A Re atom occupying a Si lattice site (ReSi) in 4H-SiC (4H polytype, charge -1, on the Si site with 4 C at 1.89 to 1.90 Å) was studied in r2SCAN, where its q_Bader(C) for one atom 2.0 Å from the defect center (lower of 2 distinct values at this distance) equals -2.47 e, its mean net Bader charge of 3 carbon atoms located 2.0 Å from the center of the defect (algebraically higher of 2 site types there) equals -2.36 e, its Bader charge on a single Si atom at 3.0 Å from the defect centre equals 2.73 e, its average net Bader charge of 8 silicon atoms at a distance of 3.1 Å from the defect centre equals 2.72 e and its average net Bader charge of 2 silicon atoms at a distance of 3.2 Å from the defect centre equals 2.73 e.